With r²SCAN+D3(BJ)-ATM, we obtain for tetragonal AgGaS<sub>2</sub> a ΔE<sub>f</sub> of -0.69 eV atom⁻¹. In experiments on it, the formation enthalpy is -302.8 kJ/mol (298 K, EMF).

Calculations on tetragonal AsSiSrZn<sub>2</sub> (I4mm, no. 107) with HSE12s yield a calculated bandgap energy of 0.00 eV.

Calculations on rhombohedral As<sub>2</sub>BeNa<sub>4</sub> (R-3m, no. 166) with r2SCAN meta-GGA yield a minimum optical phonon frequency ω<sub>min</sub> at the Γ point (imaginary modes negative) of 43.67 1/cm.

With PET-OMat-S+D3(BJ) (machine-learned potential), we obtain for Na2LiAg2AuC6 (C2) a polycrystalline transverse sound velocity of 2.047 km s⁻¹ and a Debye temperature from elastic constants of 254.4 K.